According to r2SCAN+rVV10, CrS [P4₂/mmc, #131] has an energy of formation of -0.77 eV per atom. In experiments on CrS (phase not stated), the formation enthalpy is -155.64 kJ/mol (298 K).
At the r2SCAN level, HgNa [Fd3̄m, #227] shows an energy of formation of -0.24 eV per atom. Experimentally, HgNa (Cmcm) has a formation enthalpy of -42.6 kJ/mol (298 K).